DFT results

Mo2SeTe3 (#156), neutral vacancy on the Se sublattice (V_{Se}), 24-site supercell, all Δμ = 0 relative to the elemental phases by rev-vdW-DF2 -> energy of formation 3.43 eV
C15 HfZn2, neutral vacancy on the Hf sublattice (V_{Hf}), in the hafnium-rich limit, using a cell of 24 atoms by r2SCAN -> energy of formation 1.53 eV
WNbS2Se2 (#156), neutral Li interstitial defect (Li_{i}), 24-site supercell, all Δμ = 0 relative to the elemental phases by optB86b-vdW (remark: doubtful: it includes the strain energy of another functional's geometry) -> energy of formation -1.94 eV
sodium hexafluorobismuthate (NaBiF6) (#225), neutral vacancy on the Na sublattice (V_{Na}), 32-site supercell, all Δμ = 0 relative to the elemental phases by PBEsol -> energy of formation 7.54 eV
HfZr4O10 (I4/m), neutral O vacancy (next to 4 Zr), 45-atom cell, from the pure elements by r2SCAN -> energy of formation 6.53 eV
SiGe (Cm), neutral Si vacancy (site 6 of 6), 36-atom cell, Ge-rich by LDA -> energy of formation 3.43 eV
ScAu3 (#194), neutral vacancy on the Au sublattice (V_{Au}), in the gold-rich limit, using a cell of 24 atoms by AM05 (remark: doubtful: it includes the strain energy of another functional's geometry) -> energy of formation 1.31 eV
HfZrO4 (I41/a), neutral O interstitial, 24-atom cell, from the pure elements by SevenNet-0 (machine-learned potential) -> energy of formation 1.92 eV
TiRhCu2Al8 (#89), neutral vacancy on the Cu sublattice (V_{Cu}) (site 1 of 2), 24-site supercell, all Δμ = 0 relative to the elemental phases by MACE-MPA-0 (machine-learned potential) -> energy of formation 1.49 eV
MgZnGe2O6 (#146), neutral Mg on the Ge site (Mg_{Ge}) (site 2 of 2), 40-site supercell, all Δμ = 0 relative to the elemental phases by MACE-MPA-0 (machine-learned potential) -> energy of formation 1.02 eV
Pt2Te3 (#12), neutral Te on the Pt site (Te_{Pt}) (next to 3 Pt and 3 Te), in the platinum-rich limit, using a cell of 30 atoms by SCAN (remark: doubtful: it includes the strain energy of another functional's geometry) -> energy of formation 2.58 eV
Ti2S3Se (#156), neutral vacancy on the S sublattice (V_{S}) (site 3 of 3), 24-site supercell, all Δμ = 0 relative to the elemental phases by r2SCAN (remark: doubtful: it includes the strain energy of another functional's geometry) -> energy of formation 2.88 eV
MgHgSeTe (#160), neutral vacancy on the Se sublattice (V_{Se}), 28-site supercell, all Δμ = 0 relative to the elemental phases by PBEsol+D3 (remark: doubtful: it includes the strain energy of another functional's geometry) -> energy of formation 2.74 eV
Hf5NbC6 (#164), neutral vacancy on the C sublattice (V_{C}) (site 1 of 3), 48-site supercell, all Δμ = 0 relative to the elemental phases by PET-MAD-S 1.6 (machine-learned potential) -> energy of formation 1.58 eV
calcite-type indium borate, neutral vacancy on the B sublattice (V_{B}), 40-site supercell, all Δμ = 0 relative to the elemental phases by PBE -> energy of formation 10.54 eV
SiC (C2/m), neutral Si vacancy (4-fold site), 48-atom cell, Si-rich by r2SCAN -> energy of formation 2.42 eV
PdSeS (#14), neutral vacancy on the Pd sublattice (V_{Pd}) (next to 4 S), 24-site supercell, all Δμ = 0 relative to the elemental phases by PBEsol -> energy of formation 1.43 eV
NaLiTaNbO6 (#5), neutral Cu interstitial defect (Cu_{i}), 30-site supercell, all Δμ = 0 relative to the elemental phases by PBE -> energy of formation 2.70 eV
TiNbCo4 (#216), neutral vacancy on the Co sublattice (V_{Co}), 24-site supercell, all Δμ = 0 relative to the elemental phases by PBEsol (remark: doubtful: it includes the strain energy of another functional's geometry) -> energy of formation 2.05 eV
LaB2C2 (#12), neutral B self-interstitial (B_{i}), 30-site supercell, all Δμ = 0 relative to the elemental phases by PBE -> energy of formation 1.57 eV
Ca2Mg4AsN3 (#8), neutral vacancy on the As sublattice (V_{As}), 50-site supercell, all Δμ = 0 relative to the elemental phases by optB88-vdW (remark: doubtful: it includes the strain energy of another functional's geometry) -> energy of formation 2.72 eV
In2GaAl2P5 (#8), neutral Al self-interstitial (Al_{i}), 30-site supercell, all Δμ = 0 relative to the elemental phases by PBE (remark: doubtful: it includes the strain energy of another functional's geometry) -> energy of formation 3.52 eV
phenacite-type germanium nitride, neutral vacancy on the N sublattice (V_{N}) (site 1 of 2), in the germanium-rich limit, using a cell of 28 atoms by MACE-MPA-0 (machine-learned potential) -> energy of formation 1.75 eV
Nb2VTiN4 (P-3m1), neutral V vacancy, 32-atom cell, from the pure elements by PET-OMat-S (machine-learned potential) -> energy of formation 2.76 eV